DFT results

When Ge-Ge bond cleavage by HF in the germanium cluster model Ge(OH)2F-GeH3 in water (3 further explicit waters, etchant at 1 mol/L, associative path) is calculated with PBE0-D3(BJ)/SMD//B3LYP-D4 (remark: this method missed its lab check; in ωB97M-V/SMD it lies below a neighboring minimum, so is no barrier from that side), the Gibbs energy of the third transition state relative to the separated reactants (2 H transfers, 25 °C) is 157.2 kJ/mol.
When aqueous-phase silicon–nitrogen bond hydrolysis assisted by NH3 in silicon nitride modeled as the Si(NHSiH3)(OH)2-NHSiH3 cluster (3 further explicit waters, etchant at 1 mol/L, associative path) is calculated with LC-ωPBE-D3(BJ)/SMD//B3LYP-D4 (remark: this method missed its lab check; in ωB97M-V/SMD it lies below a neighboring minimum, so is no barrier from that side), the Gibbs energy of the third transition state relative to the separated reactants (Si-N breaks, 25 °C) is 37.1 kJ/mol.
We ran ωB97M-V/C-PCM//B3LYP-D4 on Si(SiH3)2(OH)-H + H2O (aqueous Si–H cleavage, NH3-assisted, Si cluster model) (3 further explicit waters, etchant at 1 mol/L, associative path) (remark: this method missed its lab check; in ωB97M-V/SMD it lies below a neighboring minimum, so is no barrier from that side) and found that its Gibbs energy of the third transition state relative to the separated reactants (H transfer, 25 °C) is 65.1 kJ/mol.
We ran PBE0-D3(BJ)/SMD//B3LYP-D4 on rupture of the Hf–O linkage of Hf(OH)3-OHf(OH)3 (a molecular model of HfO2) in water on attack by HO2⁻ (whose O–O linkage stays intact) (3 further explicit waters, etchant at 1 mol/L, a path on which the metal first binds the new group) (remark: this method missed its lab check; in ωB97M-V/SMD it lies below a neighboring minimum, so is no barrier from that side; includes the metal's uptake of water; the metal may hold too few waters; forms with a further bridge, which can be much lower, were left out) and found that its Gibbs energy of the third transition state relative to the separated reactants (H transfer, 25 °C) is -124.2 kJ/mol.
When Ge(OH)–OGeOH + H3O⁺(aq) (Ge–O acid hydrolysis, GeO cluster model) (3 further explicit waters, etchant at 1 mol/L, associative path) is calculated with ωB97M-V/SMD//B3LYP-D4 (remark: this method missed its lab check; in ωB97M-V/SMD it lies below a neighboring minimum, so is no barrier from that side), the Gibbs energy of the third transition state relative to the separated reactants (Ge-O forms, 25 °C) is 12.1 kJ/mol and the Gibbs energy of the fourth transition state relative to the separated reactants (Ge-O breaks, 25 °C) is 11.1 kJ/mol.
When the aqueous cleavage of the Si-N bond of Si(SiH3)2(NH2)-NHSiH3 (a cluster model of silicon-rich nitride) by HF with H3O⁺ (3 further explicit waters, etchant at 1 mol/L, its parts already together, associative path) is calculated with ωB97M-V/C-PCM//B3LYP-D4 (remark: this method missed its lab check; no saddle was found, so a constrained structure stands in for it), the Gibbs energy of the third transition state relative to the separated reactants (Si-N breaks, 25 °C) is -47.0 kJ/mol.
We ran LC-ωPBE-D3(BJ)/SMD//B3LYP-D4 on the aqueous cleavage of the Si-N bond of Si(OSi(OH)3)(OH)2-NHSiH3 (a cluster model of nitride with silica on it) by OH⁻ with N(CH3)4⁺ (3 further explicit waters, etchant at 1 mol/L, its parts already together, associative path) (remark: this method missed its lab check; in ωB97M-V/SMD it lies below a neighboring minimum, so is no barrier from that side) and found that its Gibbs energy of the third transition state relative to the separated reactants (Si-N breaks, 25 °C) is 0.4 kJ/mol.
We ran r²SCAN-D4/SMD//B3LYP-D4 on the aqueous cleavage of the Si-O bond of Si(OH)2-O in the ring Si(OH)2O(SiH2O)4 (a cluster model of SiO2) by two HF (3 further explicit waters, etchant at 1 mol/L, its parts already together, associative path) (remark: this method missed its lab check; in ωB97M-V/SMD it lies below a neighboring minimum, so is no barrier from that side; a structure keeps a stray imaginary mode) and found that its Gibbs energy of the third transition state relative to the separated reactants (Si-O breaks, 25 °C) is 36.5 kJ/mol.
When the H3PO4-promoted aqueous-phase hydrolysis of the Si-O linkage in the SiF3-OSi(OH)F2 cluster representing SiO2 (3 further explicit waters, etchant at 1 mol/L, associative path) is calculated with ωB97M-V/C-PCM//B3LYP-D4 (remark: this method missed its lab check; in ωB97M-V/SMD it lies below a neighboring minimum, so is no barrier from that side), the Gibbs energy of the third transition state relative to the separated reactants (H transfer, 25 °C) is 40.7 kJ/mol.
When the aqueous cleavage of the Si-O bond of SiF3-OSi(OH)3 (a cluster model of SiO2) by HF (1 further explicit water, etchant at 1 mol/L, associative path) is calculated with ωB97M-V/SMD//B3LYP-D4 (remark: this method missed its lab check; no saddle was found, so a constrained structure stands in for it), the Gibbs energy of the third transition state relative to the separated reactants (Si-O breaks, 25 °C) is 36.9 kJ/mol.
When the aqueous oxidation of the Ge-Si bond of Ge(OH)3-SiH3 (a cluster model of SiGe) by HO2⁻ (3 further explicit waters, etchant at 1 mol/L, multistep oxidation) is calculated with ωB97M-V/SMD//B3LYP-D4 (remark: this method missed its lab check), the Gibbs energy of the third transition state relative to the separated reactants (Ge-O forms and O-O breaks, 25 °C) is 2.1 kJ/mol.